Calculated properties

compound & system & functional & remark & result \\
\hline
beta-trisilicon tetranitride & Sb dopant on a Si site (Sb$_{\mathrm{Si}}$), in the q = +1 charge state & hybrid DFT (HSE06) & its small supercell probably lowers the symmetry & on-site IFC of Sb (softest axis) 35.3 eV/Å²; intermediate principal value of the onsite force-constant tensor Φ$_{ii}$ of the antimony atom 42.1 eV/Å²; on-site spring constant k$_{max}$ of antimony in the direction of greatest stiffness 46.9 eV/Å² \\
the gas-phase reaction Ta(NEt2)5 + NH3 → Ta(NH2)(NEt2)4 + HNEt2 & - & ωB97M-V//PBE0-D3(BJ) & not checked against measurements & enthalpy of reaction at 298 K -6.3 kJ mol⁻¹; Gibbs free energy change of the reaction at 298 K and 1 bar -24 kJ mol⁻¹; Gibbs free energy change of the reaction at 500 K and 1 bar -35 kJ mol⁻¹; Gibbs free energy change of the reaction at 700 K and 1 bar -47 kJ mol⁻¹ \\